DFT results

When a Cl atom (in Cl2Hf; bonded to Hf) of the adsorbed product of the step O-H* + O-HfCl3* → (O)2HfCl2* + HCl (earlier: HfCl4 binds at O-H and loses Cl as HCl) on hydroxylated monoclinic ZrO2(-111), with 4.5 bridging OH per nm² (coverage 0.75 per nm²) is calculated with r2SCAN ΔSCF on r2SCAN+rVV10 geometries (remark: its lab check passed, but had no case like this; the product may have lower forms), the Cl 2p3/2 core-level binding energy (CLBE, from the surface's pre-adsorption vacuum level, aligned to one measured peak) is 202.76 eV.

When a Cl atom (bonded to S; accepting an H bond from O; one of 2 alike) of intact adsorbed SOCl2 on a-HfO₂ functionalized with OH at 6.7 groups/nm² (0.84 nm⁻² coverage) is calculated with r2SCAN ΔSCF on r2SCAN+rVV10 geometries (remark: its lab check passed, but had no case like this; one small patch, and a learned potential made the glass; at best metastable, as a reacted form is lower; less sure, as electrons probably drifted into a level that the hole pulls down), the Cl 2p3/2 core-level binding energy (CLBE, from the surface's pre-adsorption vacuum level, aligned to one measured peak) is 204.46 eV.

We ran r2SCAN ΔSCF on r2SCAN+rVV10 geometries on a Cl atom (in Cl3Ta; bonded to Ta; accepting an H bond from N; Cl-Ta 2.39 Å; one of 2 alike) of the adsorbed product of the step N-TaCl4* + H → N-TaCl3* + HCl (earlier: TaCl5 binds at N-H and loses Cl as HCl) on θ-TaN(0001), with a full layer of NH in the places of the next N (1.12 nm⁻² coverage) (remark: its lab check passed, but had no case like this; an idealized termination; the program warned about the relaxation's electronic state; the slab is probably too thin, so it may be 0.4 eV off; the product may have lower forms) and found that its Cl 2p3/2 core-level binding energy relative to E_F (calibrated against one experimental peak) is 197.94 eV.

When a Cl atom (in Cl4Ta; bonded to Ta, and to Al of the surface; one of 3 alike) of reacted TaCl5 (split into Cl4Ta (on Al and N) and Cl (on Al)) on bare (10-10) face of AlN (1.08 nm⁻² coverage) is calculated with HSE06 ΔSCF on r2SCAN+rVV10 geometries (remark: its lab check passed, but had no case like this; other products may be lower), the Cl 2p3/2 core-level binding energy (CLBE, from the surface's pre-adsorption vacuum level, aligned to one measured peak) is 204.56 eV.

When a Cl atom (in C2H6ClSi; bonded to Si) of reacted SiMe2Cl2 (split into C2H6ClSi (on O) and Cl (on Al)) on pristine α-Al₂O₃(0001) (0.73 nm⁻² coverage) is calculated with PBEsol ΔSCF on r2SCAN+rVV10 geometries (remark: its lab check passed, but had no case like this; other products may be lower), the Cl 2p3/2 core-level binding energy (CLBE, from the surface's pre-adsorption vacuum level, aligned to one measured peak) is 204.30 eV.